Simulation summary

When SnPt6Ba2P (space group C2/m, No. 12) is calculated with DFT (r2SCAN), the elastic constant (C44) is 49.1 GPa, the elastic constant (C55) is 24.0 GPa, the elastic constant (C66) is 43.2 GPa, the elastic constant (C15) is 4.9 GPa, the elastic constant (C25) is -15.1 GPa and the elastic constant (C35) is 9.7 GPa.
We ran r²SCAN+rVV10 on Al2BaAs2 (space group P2_1/c, No. 14) and found that its elastic constant (C11) is 83.8 GPa, its elastic constant (C12) is 17.4 GPa, its elastic constant (C13) is 36.1 GPa, its elastic constant (C22) is 70.7 GPa, its elastic constant (C23) is 35.5 GPa and its elastic constant (C33) is 77.5 GPa.
When GaAgLa (space group C2/m, No. 12) is calculated with DFT (r2SCAN), the elastic constant (C44) is 27.4 GPa, the elastic constant (C55) is 25.9 GPa, the elastic constant (C66) is 35.9 GPa, the elastic constant (C15) is 11.5 GPa, the elastic constant (C25) is 6.3 GPa and the elastic constant (C35) is 6.2 GPa.
When In4Rh4Ba3 (space group I-43m, No. 217) is calculated with DFT (r2SCAN), the elastic constant (C11) is 98.3 GPa, the elastic constant (C12) is 56.8 GPa and the elastic constant (C44) is 31.5 GPa.
We ran r²SCAN+rVV10 on C8H20S2Si2 (space group P-1) and found that its elastic constant (C45) is 0.3 GPa, its elastic constant (C46) is 0.7 GPa and its elastic constant (C56) is 1.3 GPa.
We ran DFT (r2SCAN) on YAg2SbS4 (space group P2/m) and found that its elastic constant (C46) is -8.8 GPa.
We ran DFT (r2SCAN) on Lu15ScO24 (space group C2) and found that its elastic constant (C46) is -0.2 GPa.
We ran DFT (r2SCAN) on TlBS3 (space group P2_1/c, No. 14) and found that its elastic constant (C44) is 8.3 GPa, its elastic constant (C55) is 13.5 GPa, its elastic constant (C66) is 10.5 GPa, its elastic constant (C15) is -1.5 GPa, its elastic constant (C25) is 3.8 GPa and its elastic constant (C35) is -22.1 GPa.
When CuNbGe (space group I4/mmm, No. 139) is calculated with DFT (r2SCAN), the elastic constant (C11) is 263 GPa, the elastic constant (C12) is 129 GPa, the elastic constant (C13) is 136 GPa, the elastic constant (C33) is 273 GPa, the elastic constant (C44) is 81.7 GPa and the elastic constant (C66) is 154 GPa.
When IrGaSn (space group I4/mmm) is calculated with DFT (r2SCAN), the elastic constant (C11) is 205 GPa, the elastic constant (C12) is 105 GPa, the elastic constant (C13) is 85.2 GPa, the elastic constant (C33) is 260 GPa, the elastic constant (C44) is 39.4 GPa and the elastic constant (C66) is 36.5 GPa.
When Ga4Pd2Sr3 (space group C2/m, No. 12) is calculated with DFT (r2SCAN), the elastic constant (C46) is 3.8 GPa.
When monoclinic NaSbS2 (space group C2/c, No. 15) is calculated with DFT (r2SCAN), the elastic constant (C44) is 8.9 GPa, the elastic constant (C55) is 21.6 GPa, the elastic constant (C66) is 19.7 GPa, the elastic constant (C15) is -4.6 GPa, the elastic constant (C25) is 0.5 GPa and the elastic constant (C35) is -9.8 GPa.
When Sc8CS3 (space group R-3m) is calculated with DFT (r2SCAN), the elastic constant (C11) is 146 GPa, the elastic constant (C12) is 40.0 GPa, the elastic constant (C13) is 36.5 GPa, the elastic constant (C33) is 133 GPa, the elastic constant (C44) is 34.6 GPa and the elastic constant (C14) is 7.9 GPa.
When Ga4PdCo3 (space group Pmmm, No. 47) is calculated with DFT (r2SCAN), the elastic constant (C11) is 253 GPa, the elastic constant (C12) is 137 GPa, the elastic constant (C13) is 135 GPa, the elastic constant (C22) is 283 GPa, the elastic constant (C23) is 85.1 GPa and the elastic constant (C33) is 281 GPa.
We ran DFT (r2SCAN) on Al4Pt3RuLa2 (space group P-4m2, No. 115) and found that its elastic constant (C11) is 177 GPa, its elastic constant (C12) is 109 GPa, its elastic constant (C13) is 96.9 GPa, its elastic constant (C33) is 177 GPa, its elastic constant (C44) is 41.5 GPa and its elastic constant (C66) is 39.8 GPa.
When C4H12CoN2O6S2 (space group P2_1/c, No. 14) is calculated with r²SCAN+rVV10, the elastic constant (C44) is 15.6 GPa, the elastic constant (C55) is 18.1 GPa, the elastic constant (C66) is 16.6 GPa, the elastic constant (C15) is 3.8 GPa, the elastic constant (C25) is 4.1 GPa and the elastic constant (C35) is 6.3 GPa.
When TiU2Na3N6 (space group C2/m, No. 12) is calculated with DFT (r2SCAN), the elastic constant (C11) is 275 GPa, the elastic constant (C12) is 153 GPa, the elastic constant (C13) is 30.8 GPa, the elastic constant (C22) is 275 GPa, the elastic constant (C23) is 30.3 GPa and the elastic constant (C33) is 139 GPa.
We ran DFT (r2SCAN) on Ir19La5P12 (space group P-62m, No. 189) and found that its elastic constant (C11) is 343 GPa, its elastic constant (C12) is 177 GPa, its elastic constant (C13) is 157 GPa, its elastic constant (C33) is 297 GPa and its elastic constant (C44) is 72.0 GPa.
When Cu2BaSe2 (space group Fddd, No. 70) is calculated with DFT (r2SCAN), the elastic constant (C11) is 71.1 GPa, the elastic constant (C12) is 64.5 GPa, the elastic constant (C13) is 33.2 GPa, the elastic constant (C22) is 86.9 GPa, the elastic constant (C23) is 41.0 GPa and the elastic constant (C33) is 121 GPa.
When FeAlW2O8 (space group P-1) is calculated with r²SCAN+U, the elastic constant (C11) is 381 GPa, the elastic constant (C12) is 143 GPa, the elastic constant (C13) is 170 GPa, the elastic constant (C22) is 356 GPa, the elastic constant (C23) is 177 GPa and the elastic constant (C33) is 313 GPa.
When MgBi2O4 (space group C2/m, No. 12) is calculated with DFT (r2SCAN), the elastic constant (C44) is 35.0 GPa, the elastic constant (C55) is 48.6 GPa, the elastic constant (C66) is 18.0 GPa, the elastic constant (C15) is -3.7 GPa, the elastic constant (C25) is 2.8 GPa and the elastic constant (C35) is -17.6 GPa.
When GeO2 (space group I-42d) is calculated with DFT (r2SCAN), the elastic constant (C11) is 63.1 GPa, the elastic constant (C12) is -7.1 GPa, the elastic constant (C13) is 24.1 GPa, the elastic constant (C33) is 53.1 GPa, the elastic constant (C44) is 19.5 GPa and the elastic constant (C66) is 17.9 GPa.
We ran r²SCAN+rVV10 on Bi2AgF12 (space group P-1, No. 2) and found that its elastic constant (C24) is 3.3 GPa, its elastic constant (C25) is -1.0 GPa, its elastic constant (C26) is 2.3 GPa, its elastic constant (C34) is 0.7 GPa, its elastic constant (C35) is -2.9 GPa and its elastic constant (C36) is -2.0 GPa.
We ran r²SCAN+rVV10 on GeSbS (space group C2/m, No. 12) and found that its elastic constant (C46) is -1.8 GPa.
When BaPdP2O8 (space group C2/m, No. 12) is calculated with DFT (r2SCAN), the elastic constant (C46) is -10.2 GPa.
When Mn2Pd4AlSn (space group R-3m) is calculated with DFT (r2SCAN), the elastic constant (C11) is 233 GPa, the elastic constant (C12) is 113 GPa, the elastic constant (C13) is 96.0 GPa, the elastic constant (C33) is 232 GPa, the elastic constant (C44) is 40.4 GPa and the elastic constant (C14) is -29.0 GPa.
We ran DFT (r2SCAN) on Ti5S2 (space group C2/c) and found that its elastic constant (C11) is 240 GPa, its elastic constant (C12) is 95.6 GPa, its elastic constant (C13) is 102 GPa, its elastic constant (C22) is 185 GPa, its elastic constant (C23) is 123 GPa and its elastic constant (C33) is 241 GPa.
We ran DFT (r2SCAN) on CrBiO4F (space group C2/m, No. 12) and found that its elastic constant (C11) is 72.6 GPa, its elastic constant (C12) is 23.2 GPa, its elastic constant (C13) is 40.2 GPa, its elastic constant (C22) is 167 GPa, its elastic constant (C23) is 25.6 GPa and its elastic constant (C33) is 105 GPa.
When PtRb2H4 (space group P4_2/mnm, No. 136) is calculated with DFT (r2SCAN), the elastic constant (C11) is 27.6 GPa, the elastic constant (C12) is 11.6 GPa, the elastic constant (C13) is 10.3 GPa, the elastic constant (C33) is 22.6 GPa, the elastic constant (C44) is 6.2 GPa and the elastic constant (C66) is 7.9 GPa.
We ran DFT (r2SCAN) on AgN3O4 (space group Pbca, No. 61) and found that its elastic constant (C11) is 22.7 GPa, its elastic constant (C12) is 10.1 GPa, its elastic constant (C13) is 19.2 GPa, its elastic constant (C22) is 36.2 GPa, its elastic constant (C23) is 36.4 GPa and its elastic constant (C33) is 59.5 GPa.
We ran DFT (r2SCAN) on Al8Cr4Sm (space group I4/mmm, No. 139) and found that its elastic constant (C11) is 232 GPa, its elastic constant (C12) is 28.9 GPa, its elastic constant (C13) is 41.4 GPa, its elastic constant (C33) is 187 GPa, its elastic constant (C44) is 88.4 GPa and its elastic constant (C66) is 73.7 GPa.
We ran DFT (r2SCAN) on PtYSi (space group Pnma, No. 62) and found that its elastic constant (C11) is 200 GPa, its elastic constant (C12) is 77.9 GPa, its elastic constant (C13) is 92.1 GPa, its elastic constant (C22) is 255 GPa, its elastic constant (C23) is 127 GPa and its elastic constant (C33) is 224 GPa.